Calculated properties

* Hf3SnSe8 (space group C2/m): vdW-DF-cx volume 25.1 Å3/atom
* MnO (space group P42/mmc), lattice parameters set to CuO values: PBE+U net magnetic moment μ 2.05 μB per atom
* HfTi3Si8 (space group C222): SevenNet-l3i5 (machine-learned potential) (remark: without LO-TO splitting) maximum zone-center phonon frequency (no LO-TO splitting) 420 cm^-1
* ScGe2BiO6 (space group Amm2): LAK density of states within about 0.2 eV of the Fermi energy 0.405 states/eV per atom
* Ba2TiPbO6 (space group P4/mmm): DFT-r2SCAN calculated electronic band gap 0.43 eV
* BiSbS3 (space group R3m): LAK calculated lowest direct bandgap 0.870 eV
* K2TeBr6 (space group Fm-3m), at 2 GPa: DFT-PBE hole effective mass (harmonic mean over directions) 1.516 m0
* DyGaO3 (space group R3c): DFT-PBE volume 11.8 Å3/atom